## tetragonal LiCd2GaTe4 (I-42m), 1.5 GPa
r²SCAN results
ε(0): 9.7

## trigonal V3MoSe2Te6 (P3m1)
HSE06 results
largest single-site spin moment (m_max): 1.514 Bohr magnetons

## cubic KBaSb (F-43m)
r²SCAN+D4 results
volume per atom: 46.3 Å3/atom

## orthorhombic NiAgCu3 (Imm2), biaxially strained by +3% in the (001) plane
HSE06 results
volume per atom: 13.1 Å3/atom

## Zr3Si3N8 (R-3m)
r²SCAN results
computed energy band gap: 1.39 eV

## Ti3Ir2CuGa2Al (Amm2)
SevenNet-0 (machine-learned potential) results
lowest Γ-point phonon frequency excluding acoustic modes (imaginary reported as negative): 58.01 cm⁻¹

## orthorhombic TiPtPd2 (Cmcm)
PBEsol results
computed energy band gap: 0.00 eV

## tetragonal Cu2InBS4 (I-4)
PBEsol+D3 results
computed minimum direct band gap: 1.162 eV

## trigonal GaAl2As3 (P3m1), in the unit cell of InAl2As3
HSE06 results
computed energy band gap: 1.50 eV

## tetragonal ordered Ga0.5Al0.5N (P4/mmm), ε = +3% along [100], all other strain components zero
PBEsol results
ΔE vs. the undeformed cell: 12.52 meV atom⁻¹
σ_uniaxial (tensile > 0): 14.73 GPa

## rhombohedral ZrSn2Te6 (R-3)
r²SCAN+D3(BJ) results
lowest Γ-point phonon frequency excluding acoustic modes (imaginary reported as negative): 32.76 cm⁻¹

## tetragonal MoB2 (I41/amd), in the unit cell of TaB2
PBEsol results
average DOS within approximately ±0.2 eV of the Fermi level: 0.459 states/eV per atom
polarization-averaged intraband plasma energy: 6.698 eV
ħω_p,ab: 7.323 eV
ħω_p,c: 5.229 eV
orientation-averaged ρλ product: 6.900 10⁻¹⁶ Ω m²
ρλ figure of merit for basal-plane transport: 5.903 10⁻¹⁶ Ω m²